Calculated properties

Q: What does DFT (PBEsol) give for Cs3KPb4O6 (#146)?
A: The polycrystalline longitudinal elastic wave velocity v_l is 2.208 km s⁻¹, the transverse acoustic velocity v_T in polycrystalline form is 1.186 km s⁻¹ and the θ_D from elastic constants is 134.2 K.

Task: estimate the DFT (r2SCAN) result for NbAsS (#71) (uniaxial strain ∥ [001]: -1.5%).
Answer: volume per atom 17.6 Å^3/atom

Q: What does hybrid DFT (HSE06) give for Ag2SiS3 (#9) (pressurized to 8 GPa)?
A: The calculated E_g (direct) is 3.020 eV.

Task: estimate the TM result for RhPt (#221).
Answer: electronic DOS in a window of about ±0.2 eV centered on the Fermi energy 1.528 states/eV per atom, mean carrier speed at the Fermi energy 3.697 10⁵ m/s, isotropically averaged Drude plasma energy 7.864 eV and orientationally averaged ρλ figure of merit 4.770 10⁻¹⁶ Ω m²

Task: estimate the hybrid DFT (HSE06) result for RuAlCl6 (#166) (uniaxial strain ∥ [0001]: -1%) (remark: not the ground state).
Answer: net spin moment 0.00 μB/atom

Task: estimate the DFT (r2SCAN) result for Zr3AgZn2 (#123).
Answer: enthalpy of formation -0.20 eV/atom

Task: estimate the DFT (r2SCAN) result for Mg3ZnSe3Te (Pm) (remark: without LO-TO splitting).
Answer: maximum zone-center phonon frequency (no LO-TO splitting) 297 1/cm

Q: What does r2SCAN+D3(BJ) give for Ga2SeS (R3m) (+1% biaxial strain in the (0001) plane)?
A: The volume per atom is 23.2 Å^3/atom.

Q: What does DFT (r2SCAN) give for Rb2AgIrF6 (Fm-3m)?
A: The volume per atom is 16.7 Å^3/atom.

Task: estimate the hybrid DFT (HSE06) result for RbAlC2O6 (#148).
Answer: calculated E_g (direct) 7.005 eV, G_Hill 35.92 GPa, E_Hill 90.68 GPa, elastic modulus C11 184.8 GPa, elastic modulus C12 32.05 GPa and elastic modulus C13 35.73 GPa

Q: What does PET-OMat-S (machine-learned potential) give for Ba4Mg2PtAuSn4 (#44) (remark: without LO-TO splitting)?
A: The maximum zone-center phonon frequency (no LO-TO splitting) is 259 1/cm.

Task: estimate the DFT (PBEsol) result for KRhO2 (#194).
Answer: elastic modulus C13 70.35 GPa, elastic modulus C33 178.8 GPa, elastic modulus C44 55.16 GPa, Poisson's ratio (Hill) 0.269, polycrystalline longitudinal elastic wave velocity v_l 6.144 km s⁻¹ and transverse acoustic velocity v_T in polycrystalline form 3.454 km s⁻¹